Calculated properties

V2AlC in P6_3/mmc, No. 194, Mg diffusing by the vacancy mechanism, occupying the Al lattice site, associated with a missing Al atom by RPBE on r²SCAN geometries (remark: the same calculation in r2SCAN missed its lab check) => Q at fixed vacancy concentration 0.84 eV
Ti2AlN in P6_3/mmc, No. 194, Pd diffusing by the vacancy mechanism, occupying the Al lattice site, associated with a missing Al atom by DFT-r2SCAN (remark: this method missed its lab check) => Q at fixed vacancy concentration 0.83 eV
RuAl in Pm-3m, K migration by the vacancy mechanism, on Al's site, paired with a vacancy of Al by PBEsol on r²SCAN geometries (remark: the same calculation in r2SCAN missed its lab check; a structure wasn't relaxed in its final electronic state; a lower path may be missing; the vacancy wasn't relaxed in its final electronic state) => Q at fixed vacancy concentration 1.94 eV
OsAl in Pm-3m, No. 221, Ag diffusing by the vacancy mechanism, occupying the Os lattice site, associated with a missing Os atom by DFT-r2SCAN (remark: this method missed its lab check; an upper bound) => Q at fixed vacancy concentration 2.81 eV
RhAl in Pm-3m, No. 221, Sb diffusing by the vacancy mechanism, occupying the Al lattice site, associated with a missing Al atom by PBEsol on r²SCAN geometries (remark: the same calculation in r2SCAN missed its lab check; an upper bound) => Q at fixed vacancy concentration 1.58 eV
Ti5Si3 in P6_3/mcm, No. 193, vanadium diffusing by the vacancy mechanism, occupying the Ti lattice site, associated with a missing Ti atom by RPBE on r²SCAN geometries (remark: the same calculation in r2SCAN missed its lab check) => Q at fixed vacancy concentration 2.86 eV
Ni2Al3 in P-3m1, No. 164, K diffusing by the vacancy mechanism, occupying the Al lattice site, associated with a missing Al atom by DFT-r2SCAN (remark: this method missed its lab check; an upper bound) => Q at fixed vacancy concentration 0.04 eV
RhSi in Pnma, No. 62, Co diffusing by the vacancy mechanism, replacing rhodium, paired with a rhodium vacancy, b the shortest and c the longest axis by RPBE on r²SCAN geometries (remark: the same calculation in r2SCAN missed its lab check; an upper bound) => Q at fixed vacancy concentration 2.62 eV
V2N in P-31m, No. 162, Fe diffusing by the vacancy mechanism, occupying the V lattice site, associated with a missing V atom by RPBE on r²SCAN geometries (remark: the same calculation in r2SCAN missed its lab check) => Q at fixed vacancy concentration 2.08 eV
NbN in P-6m2, Na migration by the vacancy mechanism, on Nb's site, paired with a vacancy of Nb by optB86b-vdW on r²SCAN geometries (remark: the same calculation in r2SCAN missed its lab check; a structure wasn't relaxed in its final electronic state) => Q at fixed vacancy concentration 1.94 eV
Pd2Si in P-62m, No. 189, Ca diffusing by the vacancy mechanism, occupying the Pd lattice site, associated with a missing Pd atom by PBEsol on r²SCAN geometries (remark: the same calculation in r2SCAN missed its lab check) => Q at fixed vacancy concentration 1.12 eV
TiSi2 in Cmcm, No. 63, Nb diffusing by the vacancy mechanism, on the Ti site, paired with a V_Ti, axes a < c < b by RPBE on r²SCAN geometries (remark: the same calculation in r2SCAN missed its lab check; an upper bound) => Q at fixed vacancy concentration 4.98 eV
ZrB2 in P6/mmm, Mg migration by the vacancy mechanism, on Zr's site, paired with a vacancy of Zr by RPBE on r²SCAN geometries (remark: the same calculation in r2SCAN missed its lab check; may not be converged with the cell's size) => Q at fixed vacancy concentration 5.37 eV
RuTi in Pm-3m, No. 221, Nb diffusing by the vacancy mechanism, occupying the Ru lattice site, associated with a missing Ru atom by PBEsol on r²SCAN geometries (remark: the same calculation in r2SCAN missed its lab check; a structure wasn't relaxed in its final electronic state; an upper bound) => Q at fixed vacancy concentration 4.16 eV
TaC in Fm-3m, No. 225, Na diffusing by the vacancy mechanism, occupying the Ta lattice site, associated with a missing Ta atom by PBEsol on r²SCAN geometries (remark: the same calculation in r2SCAN missed its lab check) => Q at fixed vacancy concentration 5.69 eV
IrAl in Pm-3m, No. 221, W diffusing by the vacancy mechanism, occupying the Al lattice site, associated with a missing Al atom by DFT-r2SCAN (remark: this method missed its lab check; the ideal crystal is unstable in this method; may not be converged with the cell's size) => Q at fixed vacancy concentration 3.17 eV
TaB2 in P6/mmm, No. 191, Cr diffusing by the vacancy mechanism, occupying the Ta lattice site, associated with a missing Ta atom by PBEsol on r²SCAN geometries (remark: the same calculation in r2SCAN missed its lab check) => Q at fixed vacancy concentration 5.43 eV
MoP in P-6m2, Au migration by the vacancy mechanism, on P's site, paired with a vacancy of P by optB86b-vdW on r²SCAN geometries (remark: the same calculation in r2SCAN missed its lab check) => Q at fixed vacancy concentration 1.67 eV
PtAl2 in Fm-3m, No. 225, Rh diffusing by the vacancy mechanism, occupying the Al lattice site, associated with a missing Al atom by PBEsol on r²SCAN geometries (remark: the same calculation in r2SCAN missed its lab check) => Q at fixed vacancy concentration 1.13 eV
AuAl2 in Fm-3m, No. 225, Pd diffusing by the vacancy mechanism, occupying the Al lattice site, associated with a missing Al atom by PBEsol on r²SCAN geometries (remark: the same calculation in r2SCAN missed its lab check) => Q at fixed vacancy concentration 0.78 eV
TiB2 in P6/mmm, No. 191, Ta diffusing by the vacancy mechanism, occupying the Ti lattice site, associated with a missing Ti atom by PBEsol on r²SCAN geometries (remark: the same calculation in r2SCAN missed its lab check; may not be converged with the cell's size) => Q at fixed vacancy concentration 7.49 eV
RuSi in Pm-3m, No. 221, Na diffusing by the vacancy mechanism, occupying the Si lattice site, associated with a missing Si atom by PBEsol on r²SCAN geometries (remark: the same calculation in r2SCAN missed its lab check; may not be converged with the cell's size) => Q at fixed vacancy concentration 2.64 eV
NbSi2 in P6_222, No. 180, Ni diffusing by the vacancy mechanism, occupying the Si lattice site, associated with a missing Si atom by RPBE on r²SCAN geometries (remark: the same calculation in r2SCAN missed its lab check) => Q at fixed vacancy concentration 0.72 eV
HfN in Fm-3m, No. 225, Bi diffusing by the vacancy mechanism, occupying the N lattice site, associated with a missing N atom by optB86b-vdW on r²SCAN geometries (remark: the same calculation in r2SCAN missed its lab check) => Q at fixed vacancy concentration 2.75 eV